Computed values

Q: What does DFT (PBEsol) give for Ga3AlBN5 [R3m] (remark: doubtful: the cell is unstable against strain in DFT)?
A: The bulk modulus is 208 GPa.

Task: estimate the PET-MAD-S 1.6 (machine-learned potential) result for Hf$_4$Si$_2$GeZn [No. 187].
Answer: shear modulus (Hill average) 39.19 GPa, Young's modulus (Hill average) 104.9 GPa, elastic constant C11 131.7 GPa, elastic constant C12 85.86 GPa, elastic constant C13 96.24 GPa and elastic constant C33 161.1 GPa

Task: estimate the r2SCAN+SOC result for IrSb [Fm-3m].
Answer: formation energy 0.16 eV/atom

Q: What does r2SCAN meta-GGA give for BAlPSb [No. 115]?
A: The volume is 19.4 Å³/atom.